Calculated properties

## ZnPt₃MgLi (P3m1)
r2SCAN meta-GGA results
formation energy from the elements: -0.72 eV per atom

## Pt₃CoTl₂Se₆ (P3̄m1)
r2SCAN meta-GGA results
formation energy from the elements: -0.46 eV per atom

## TcZrHf (Cmcm)
r2SCAN meta-GGA results
formation energy from the elements: -0.35 eV per atom

## CaBa₂Br₆ (Immm)
r2SCAN meta-GGA results
formation energy from the elements: -2.42 eV per atom

## PbZn19Sn2S19 (P3m1)
r2SCAN meta-GGA results
formation energy from the elements: -0.87 eV per atom

## Pb₂Al₈Tl₂Cu₃ (I4/mmm)
r2SCAN meta-GGA results
formation energy from the elements: -0.08 eV per atom

## pyrite-type MgSe₂ (Pa3̄)
r2SCAN+rVV10 results
formation energy from the elements: -1.00 eV per atom

## NbAlSrO₅ (C2/c)
r2SCAN meta-GGA results
formation energy from the elements: -3.22 eV per atom

## Cu4TiTe4 (P-43m)
HSE06 hybrid DFT results
formation energy from the elements: -0.43 eV per atom

## AsOI (P2₁)
r2SCAN+D4 results
formation energy from the elements: -0.78 eV per atom

## Ga₂Sc (Imma)
r2SCAN meta-GGA results
formation energy from the elements: -0.62 eV per atom

## BaGeH (Cmcm)
r2SCAN+rVV10 results
formation energy from the elements: -0.60 eV per atom